Simulation summary

GGA-PBE run on monoclinic B4PN3 (Cm, monoclinic) (remark: doubtful: it includes the strain energy of another functional's geometry) finished: energy of mixing from BN and BP in the P63mc structure = 471.8 meV/atom